Computed values

AuCu₃Li₄ (space group No. 123) / PBEsol / elastic constant C33 78.51 GPa / elastic constant C44 42.74 GPa / Poisson's ratio (Hill average) 0.291
CdLa₂SiO₆ (space group No. 148) / PBEsol / elastic constant C33 263.2 GPa / elastic constant C44 31.23 GPa / Poisson's ratio (Hill average) 0.375 / longitudinal speed of sound in a polycrystal 5.582 km/s / transverse speed of sound in a polycrystal 2.495 km/s / elastic Debye temperature 364.2 K
MoAl₅ (space group No. 182) / PBEsol / elastic constant C33 284.4 GPa / elastic constant C44 108.2 GPa / Poisson's ratio (Hill average) 0.188 / longitudinal speed of sound in a polycrystal 7.862 km/s / transverse speed of sound in a polycrystal 4.872 km/s / elastic Debye temperature 646.1 K
BSeF (space group P3m1) / rev-vdW-DF2 / elastic constant C33 32.84 GPa / elastic constant C44 7.91 GPa / Poisson's ratio (Hill average) 0.206
SrZn₂TeO₆ (space group No. 148) / PBEsol / elastic constant C33 124.5 GPa / elastic constant C44 34.27 GPa / Poisson's ratio (Hill average) 0.307 / longitudinal speed of sound in a polycrystal 5.493 km/s / transverse speed of sound in a polycrystal 2.901 km/s / elastic Debye temperature 403.5 K
Ta₅WCN₅ (space group No. 156) / PBEsol / elastic constant C33 825.9 GPa / elastic constant C44 216.9 GPa / Poisson's ratio (Hill average) 0.231 / longitudinal speed of sound in a polycrystal 6.637 km/s / transverse speed of sound in a polycrystal 3.927 km/s / elastic Debye temperature 589.1 K
Sc₂YAlO₆ (space group No. 148) / PBEsol / elastic constant C33 232.2 GPa / elastic constant C44 59.43 GPa / Poisson's ratio (Hill average) 0.273 / longitudinal speed of sound in a polycrystal 7.899 km/s / transverse speed of sound in a polycrystal 4.411 km/s / elastic Debye temperature 644.7 K
Mg₄ZnO₅ (space group No. 87) / PBEsol / elastic constant C33 288.9 GPa / elastic constant C44 131.9 GPa / Poisson's ratio (Hill average) 0.222 / longitudinal speed of sound in a polycrystal 8.605 km/s / transverse speed of sound in a polycrystal 5.143 km/s / elastic Debye temperature 802.6 K
MgLaSn (space group P4/nmm) / PBEsol / elastic constant C33 78.21 GPa / elastic constant C44 23.92 GPa / Drude plasma energy (mean over directions) 2.632 eV / Drude plasma energy (in the basal plane) 2.828 eV / Drude plasma energy (along c) 2.190 eV / resistivity times mean free path, ρλ (mean over directions) 24.00 10⁻¹⁶ Ω m²
Ta2SiC (space group P63/mmc) / PBEsol / elastic constant C33 364.2 GPa / elastic constant C44 215.7 GPa / Poisson's ratio (Hill average) 0.276 / longitudinal speed of sound in a polycrystal 5.729 km/s / transverse speed of sound in a polycrystal 3.187 km/s / elastic Debye temperature 443.5 K
Hf₂ZrPbSe₈ (space group No. 156) / rVV10 / elastic constant C33 38.68 GPa / elastic constant C44 5.65 GPa / Poisson's ratio (Hill average) 0.298
Ta₃Si₄ (space group No. 139) / PBEsol / elastic constant C33 397.1 GPa / elastic constant C44 153.6 GPa / Poisson's ratio (Hill average) 0.222 / longitudinal speed of sound in a polycrystal 5.981 km/s / transverse speed of sound in a polycrystal 3.577 km/s / elastic Debye temperature 478.0 K
Ti₃TaGa₂N₂ (space group No. 156) / HSE06 / elastic constant C33 330.9 GPa / elastic constant C44 134.9 GPa / Poisson's ratio (Hill average) 0.242 / longitudinal speed of sound in a polycrystal 6.652 km/s / transverse speed of sound in a polycrystal 3.881 km/s / elastic Debye temperature 545.1 K
ZnAl₂HfN₄ (space group No. 121) / PBEsol / elastic constant C33 263.2 GPa / elastic constant C44 95.63 GPa / Poisson's ratio (Hill average) 0.320 / longitudinal speed of sound in a polycrystal 6.645 km/s / transverse speed of sound in a polycrystal 3.418 km/s / elastic Debye temperature 500.6 K
Ru₅Ni (space group No. 187) / PBEsol / elastic constant C33 601.6 GPa / elastic constant C44 151.3 GPa / Poisson's ratio (Hill average) 0.270 / longitudinal speed of sound in a polycrystal 6.771 km/s / transverse speed of sound in a polycrystal 3.803 km/s / elastic Debye temperature 536.8 K
MgNi₂P₂ (space group No. 139) / PBEsol / elastic constant C33 268.0 GPa / elastic constant C44 39.85 GPa / Drude plasma energy (mean over directions) 5.059 eV / Drude plasma energy (in the basal plane) 4.712 eV / Drude plasma energy (along c) 5.691 eV / resistivity times mean free path, ρλ (mean over directions) 10.98 10⁻¹⁶ Ω m²